First-principles data

compound & space group & case & functional & remark & result \\
\hline
Ruddlesden-Popper Sr3Ti2O7 with 1 Sr replaced by La and 1 Ti replaced by Sc per 2 formula units & - & lowest arrangement found, stress-free, space group P1, the ideal Ruddlesden-Popper cell's axes a ≤ b & LDA & not checked against measurements; includes local shifts around the defects & site-averaged Ti polar displacement δ_a 0.008 angstrom; average polar displacement of Ti along b 0.033 angstrom; average polar displacement of Ti along c 0.077 angstrom \\
bare CoSi2(111), ending in a Si-Co-Si trilayer & - & Al atom (in CH3Al; bonded to C, and to 3 Si and 3 Co of the surface) of reacted AlMe3 (split into CH3Al (on Co and Si) and 2 × CH3 (on Si)), coverage 0.91 per nm² & PBEsol ΔSCF on r²SCAN+rVV10 geometries & not checked against measurements; other products may be lower & core-level Al 2p3/2 binding-energy shift (relative to Al bonded to 3 C in gaseous AlMe3, after adding the adsorbate-free surface's work function) -1.45 eV \\
tetragonal WSi2 & I4/mmm, tetragonal & - & r²SCAN + spin-orbit coupling + Boltzmann transport & the same calculation in r2SCAN missed its lab check & electron-phonon resistivity at 295 K along [100] 12.9 μΩ cm; electrical resistivity due to phonon scattering at 295 K, current along c 8.74 μΩ cm; phonon-limited electrical resistivity at 295 K, averaged over directions 11.2 μΩ cm \\
gaseous RhClBr & - & name: bromochlororhodium & binary-encounter-Bethe (BEB) theory on Hartree-Fock orbitals with an ωB97M-V threshold & not checked against measurements; Hartree-Fock's electronic state may differ from DFT's & peak electron-impact total ionization cross section (TICS) 11.7 Å²; electron energy at the ionization cross section maximum 68 eV \\
MeNH2 adsorbed on amorphous HfO2 with 6.7 OH per nm² & - & undissociated, 0.84 molecules/nm² & RPBE-D3//r²SCAN+rVV10 & not checked against measurements; one small patch, and a learned potential made the glass & energy of adsorption, negative when adsorption is favorable -1.11 eV \\
low quartz (SiO2) & - & Ge_{Si}-O_{i} associate, charge +2, spin 1, about C1 symmetry, nucleus: O with 2 Si at 1.62 Å, 2.93 Å from the atom with the most spin & PBEsol on HSE06 geometries & - & isotropic ¹⁷O hyperfine constant A_iso -1.77 MHz; anisotropic ¹⁷O hyperfine coupling constant b (A∥ = a + 2b) -1.20 MHz; ¹⁷O C_Q -5.01 MHz; local spin population from Voronoi analysis 0.013 electrons \\
gaseous BiH2(CF3) & - & - & PBE0-D3(BJ) & - & Bi-H internuclear separation (center-ligand) 1.783 angstrom; Bi-C internuclear separation (center-ligand) 2.310 angstrom; IAO partial charge of the central Bi atom 0.43 e; QTAIM charge on the central Bi 0.94 e \\
Ge–Br pair (neutral atoms, isolated) & - & lowest electronic state located, positive if the negative end points away from Br & scalar-relativistic r²SCAN & - & dipole moment at a separation of 0.25 Å -0.50 D; dipole moment at a separation of 0.3 Å 3.37 D; dipole moment at a separation of 0.35 Å 3.00 D; dipole moment at a separation of 0.4 Å 2.38 D; dipole moment at a separation of 0.45 Å 1.42 D; dipole moment at a separation of 0.5 Å 0.87 D \\
glassy Ga2O3 & - & Ga atom (bonded to 5 O at 1.80 to 2.22 Å), pristine structure from quench run 4 & r²SCAN & such values missed their lab check; a learned potential made the glass & quadrupole interaction constant C_Q of the ⁷¹Ga nucleus -29.3 MHz; electric field gradient asymmetry parameter 0.59 \\
an O vacancy with added N near the interface of amorphous Al2O3 on bixbyite In2O3(001) & - & 7.3 Å into the bixbyite In2O3 from interface 1 & HSE06 & one site in one model; this method missed its lab check & A_iso(14N) of the atom with the highest spin population, q = 0 23.8 MHz \\
amorphous phase of InGaZnO4 (3 K/ps quench) & - & O atom (bonded to 2 In and 1 Ga; 3.83 Å from the defect) at interstitial H (charge -1; as a hydroxyl; nearest metals Ga at 2.4 Å, In at 2.7 Å, Ga at 2.7 Å, In at 2.9 Å and Ga at 3.2 Å) & r²SCAN & not checked against measurements; a learned potential made the glass; it may ionize in a larger cell; metals trap two of the electrons, and in HSE06 such forms are almost never as stable as charge +1; without the cell's charged background, about 0.2 eV higher per unit of positive charge; with the core hole its sign may differ & O 1s binding energy shift without final-state effects, relative to the O average in the defect-free film -0.11 eV; O 1s BE shift (initial state only, same atom, defective minus pristine) 0.03 eV \\
clean Cu(111) surface & - & reaction [C4H9O3P]H* + Hf(NMe2)4 → [C4H9O3P]Hf(NMe2)3* + HNMe2 (Hf(NMe2)4 = tetrakis(dimethylamido)hafnium) at a full inhibitor layer of butylphosphonic acid (bound by BuPO3H2 → PC4H10O3* + ½ H2; 5.4 per nm²), less one molecule per cell,, in-plane cell area 1.48 nm² & r²SCAN+rVV10 & the reference layer relaxed to a lower form & length of the reacting H–N bond in the transition-state structure 1.04 angstrom; length of the reacting Hf–O bond in the transition-state structure 2.80 angstrom; length of the reacting O–H bond in the transition-state structure 1.82 angstrom; length of the reacting Hf–N bond in the transition-state structure 2.27 angstrom \\
gaseous chd & - & name: 1,3-cyclohexadiene & ωB97X-D3(BJ) & - & zero point energy (ZPE) 3.365 eV \\
the reaction CH2C(C)CCH* → CH2CC* + CHC* on Ru/Si-terminated CsCl-type RuSi(110) & - & - & rev-vdW-DF2 & not checked against measurements & Δ_rE for separately adsorbed species 0.23 eV \\
AlN with an amorphous structure & - & one H2 molecule & PBE0-D3(BJ) on r²SCAN+rVV10 geometries & not checked against measurements; a learned potential made the glass; for the intact gas, which may also react with the glass; may be too low, as a cell with no path isn't counted & median percolation barrier for permeation through 4 glass cells, each measured from the free gas 3.95 eV; activation energy for diffusion, from the most stable site to the top of the easiest path through the glass (median of 4 cells) 3.73 eV \\
gas-phase dissociative ionization e⁻ + GeMe(NH2) → GeMe + NH2⁺ + 2 e⁻ & - & - & r²SCAN-D4//ωB97X-D3(BJ) & not checked against measurements & thermochemical threshold at 0 K 14.73 eV \\
Bi4Pt3La3 & I-43d, cubic & cell and coordinates from the r²SCAN meta-GGA & HSE06 + Boltzmann transport with a constant relaxation time & the same calculation in r2SCAN missed its lab check on Hall coefficients for a constant mean free path; without dispersion, so weakly bound layers or chains may lie too far apart & ordinary R_H at 295 K (low-field limit, negative if electron-like) -14.4 ×10⁻¹⁰ m³/C \\
β-Si3N4 & - & Mn_{Si}, charge -2, spin 5/2, about Cs symmetry, nucleus: Mn with 4 N at 1.97 to 1.99 Å, part of the defect and with the most spin & HSE06 & not checked against measurements & C_Q(⁵⁵Mn) 13.2 MHz; asymmetry parameter η 0.41 \\
titanium segregated at the Cu(001)∥TiN(001) coincidence interface & - & solute coverage 1 atom per 0.83 nm², 13:9 coincidence cell, 33.7° rotation, TiN strained 1.5% and 1.5% & RPBE & the same calculation in r2SCAN missed its lab check; an idealized interface, with no sites tried inside the TiN & Rice-Wang change in work of separation per solute atom, solute on the Cu fracture surface (negative if embrittling) 1.48 eV \\
Ni–Ru pair (neutral atoms, isolated) & - & lowest state found, referenced to the free atoms & scalar-relativistic PBE0 & not checked against measurements & interaction energy at a separation of 0.3 Å 7881.4 eV; interaction energy at a separation of 0.35 Å 5294.6 eV; interaction energy at a separation of 0.4 Å 3667.9 eV; interaction energy at a separation of 0.45 Å 2616.5 eV; interaction energy at a separation of 0.5 Å 1920.9 eV; interaction energy at a separation of 0.6 Å 1020.8 eV \\
Mo(110)/amorphous Al2O3/Mo(110) with an excess of 6.2 O atoms nm⁻² & - & O atom (bonded to 3 Al at 1.77 to 1.87 Å; 4.7 Å into the amorphous Al2O3 from the electrode's outer plane) in a stack & PBEsol ΔSCF on r²SCAN geometries & atoms' shifts narrowly missed their lab check; one small model of the interface; the stack has a lower, rebuilt form; the shift's zero is unsure by a few tenths of an eV & O 1s core-level shift with respect to the mean binding energy in a-Al2O3 3–5.5 Å from the metal 0.06 eV; initial-state O 1s CLS relative to the average line 3 to 5.5 Å into the amorphous Al2O3 from the metal 0.00 eV; final-state term of ΔE_B(O 1s) relative to the mean line 3–5.5 Å from the metal in a-Al2O3 0.06 eV \\
ZnNi2Ge & Fm-3m, cubic & cell and coordinates from the r²SCAN meta-GGA & LAK & - & mean Fermi velocity v_F 7.15 ×10⁵ m/s \\
gaseous NbCl4(NCO)⁺ & - & doublet, cation of: tetrachloro(isocyanato)niobium & ωB97X-D3(BJ) & - & zero point energy (ZPE) 0.524 eV; harmonic frequency of the softest vibrational mode 20 cm^-1; highest harmonic frequency 2366 cm^-1 \\
polar orthorhombic (Pca21) HfO2 with Y on 6.25% of the cation sites and compensating vacancies on 1.56% of the O sites, with the dopants filling adjacent cation planes in turn, normal to the polar phase's c axis & - & stress-free, Hf30Y2O63 cell & r²SCAN & - & mean strain-clamped static permittivity, electronic plus ionic 21.9; static dielectric constant along the long a axis at fixed strain 19.4; low-frequency dielectric constant along [010], clamped cell 23.2; ε_cc(0) at fixed strain, c being the polar axis 23.1 \\
clean W(110) surface & - & MoCl5 adsorbed on a full inhibitor layer of trimethoxy(phenyl)silane (bound by SiPh(OMe)3 → SiC9H13O3* + ½ H2; 1.3 per nm²), less one molecule per cell,, in-plane cell area 1.48 nm² & r²SCAN+rVV10 & not checked against measurements & molecular adsorption energy (negative if bound) -6.90 eV \\
cuprite Cu2O & - & Zn_{Cu} & r²SCAN & this charge state isn't settled & Bader charge on Zn for defect charge state q = -1 0.60 e \\
the gas-phase dissociation RhCp(C2Me2)(CO) → RhCp(C2Me2) + CO & - & C2Me2: 2-butyne & B2GP-PLYP-D3(BJ)//ωB97X-D3(BJ) & not checked against measurements & bond strength (BDE, 0 K) 1.38 eV \\
amorphous Al2SiO5 & - & one triplet O2 molecule, at one cell's lowest site, centred 2.53 Å from the nearest atom of the undisturbed glass, closest contact O to O 2.70 Å, at rest & r²SCAN+rVV10 & a learned potential made the glass; the search can miss sites where the gas takes an electron or reacts & Bader charge q_mol of the molecule -0.05 e; integrated spin density on the molecule divided by the free-molecule value 0.98; bond length of the molecule 1.227 angstrom; Δr_max of the host atoms 0.14 angstrom; strain energy of the glass network 0.05 eV \\
self-trapped-hole peroxide state (q = +2) in a-In-Ga-Zn-O with In:Ga:Zn = 3:1:1 & - & on atoms within a few Å of an O site at the top of the valence band, originally bonded to Zn at 1.98 Å, Ga at 2.01 Å, In at 2.14 Å, In at 2.27 Å, Fermi level at the conduction band minimum, against the perfect film & r²SCAN & a learned potential made the glass; not checked against measurements, and a related check on crystals missed; one site in one model; the holes would rather be in the valence band & ΔE_f (charge +2) 2.17 eV \\
gas-phase dissociation ZrMeF2⁻ → ZrMeF + F⁻ & - & - & ωB97M-V//ωB97X-D3(BJ) & not checked against measurements; a ground state's spin is unsure & fragmentation energy at 0 K 4.44 eV \\
zinc-blende SiGe & F-43m, cubic & C_{i}, an ordered alloy, charge +1, spin 1/2, about C2v symmetry, nucleus: Ge with 4 Si at 2.38 to 2.40 Å, 3.33 Å from the atom with the most spin, mean of 4 alike & r²SCAN on HSE06 geometries & sensitive to the k-mesh & local spin population from Voronoi analysis 0.037 electrons \\
breaking of the germanium-germanium bond in GeH(GeH3)2-GeH3 (a molecular model of germanium) by the HF2⁻ ion in water & - & 1 M etchant, +3 explicit H2O, direct reaction, no adduct formed & LC-ωPBE-D3(BJ)/SMD//B3LYP-D4 & this method missed its lab check & G(reactant complex) − G(separated reactants) at 25 °C 26.2 kJ mol⁻¹; Gibbs energy of the transition state relative to the separated reactants (Ge-F forms, Ge-Ge breaks and H transfer, 25 °C) 177.5 kJ/mol; G(product complex) − G(separated reactants) at 25 °C 50.8 kJ mol⁻¹ \\